{"formula": "tetragonal Ca5Ag", "sg": "P4/mmm, tetragonal", "xc": "r2SCAN", "volume [Å³/atom]": 36.7}
{"formula": "InSbSe3", "case": "neutral vacant Se site (VSe) (next to 3 In and 3 Sb) in a sheet, periodic cell with 20 atoms", "xc": "HSEsol", "electron affinity [eV]": 4.56}
{"formula": "Ru3Co3CuNi", "sg": "Pmm2", "xc": "HSE06", "remark": "doubtful: it includes the strain energy of another functional's geometry", "energy of mixing from Ru3Co3Cu2 and Ru3Co3Ni2 in the Pmm2 structure [meV/atom]": 10.82}
{"formula": "Zr5Fe4Rh", "sg": "P4/mmm", "case": "(110) surface, 4.5 Å film", "xc": "HSE06", "remark": "doubtful: it includes the strain energy of another functional's geometry", "surface energy [J/m2]": 1.52}
{"formula": "SrPtZn", "sg": "P63/mmc", "case": "(11-20) surface, 4.3 Å film", "xc": "PET-OMat-S (machine-learned potential)", "surface energy [J/m2]": 0.70}
{"formula": "orthorhombic CaZr2TeO8", "sg": "Cmmm, orthorhombic", "case": "Cl at the O position (ClO) (next to 1 Ca, 1 Te and 1 Zr), sublattice concentration 1/16", "xc": "r2SCAN", "substitution energy [eV]": 2.90}
{"formula": "Pd3Cu3Au2", "sg": "Cmmm", "xc": "OFR2", "density of states within about 0.4 eV of the Fermi level [states/eV per atom]": 0.548}
{"formula": "cubic Fr3FeF6", "sg": "Fm-3m, cubic", "xc": "HSE06", "largest spin moment on one atom [μB]": 4.271}